Formula & System & Functional & Remark & Result \\
\hline
GaN(10-10) with coadsorbed NH2 and H, one on each first-layer Ga and N atom, respectively & surface N atom (bonded to 2 H and Ga, and to Ga of the adsorbate; donating an H bond to N; level with the adsorbate-free surface's top heavy atom) beside the adsorbed product of the step N-H* + GaMe3 → N-GaMe2* + CH4, areal coverage of 1.01 per square nanometer & PBEsol ΔSCF on r2SCAN+rVV10 geometries & its lab check passed, but had no case like this; the product may have lower forms & BE(N 1s) relative to E_vac of the surface prior to adsorption (single-line experimental calibration) 402.75 eV; XPS chemical shift of N 1s from the substrate component 1.51 eV \\
bare (100)-oriented germanium surface with asymmetric dimers in a primitive (2×2) pattern & N atom (in C4H13N2Si; bonded to 2 C and Si, and to Ge of the surface) of the adsorbed product of the step SiH(NMe2)3 → SiH(NMe2)2* + NMe2*, areal coverage of 0.78 per square nanometer & r2SCAN ΔSCF on r2SCAN+rVV10 geometries & its lab check passed, but had no case like this; the product may have lower forms & BE(N 1s) relative to E_vac of the surface prior to adsorption (single-line experimental calibration) 404.42 eV \\
β-Si3N4 (0001) with surface densities of 6.0 nm⁻² for OH and 6.0 nm⁻² for NH & N atom (in C12H33HfN4; bonded to 2 C and Hf; one of 3 alike) of reacted Hf(NEtMe)4 (turned into C12H33HfN4 (with H from the slab, on O)), areal coverage of 0.67 per square nanometer & HSE06 ΔSCF on r2SCAN+rVV10 geometries & its lab check passed, but had no case like this; the surface is metastable, as it has a lower form; other products may be lower & BE(N 1s) relative to E_vac of the surface prior to adsorption (single-line experimental calibration) 403.17 eV; XPS chemical shift of N 1s from the substrate component 0.27 eV \\
bare Cu(111) & N atom (in H3N2; bonded to 2 H and N, and to Cu of the surface) of the adsorbed product of the step N2H4 → NHNH2* + H* (N2H4 dissociates at a bond to H), coverage 1.14 per nm² & r2SCAN ΔSCF on r2SCAN+rVV10 geometries & the product may have lower forms & binding energy of the N 1s photoemission line (zero at the Fermi level, calibrated using one measured line) 400.22 eV \\